Computed values

- Nb3V3As2 (R32): rev-vdW-DF2 (remark: doubtful: it includes the strain energy of another functional's geometry) ΔE$_{mix}$ vs. Pm-3n V$_{3}$As and Pm-3n Nb$_{3}$As 46.47 meV per atom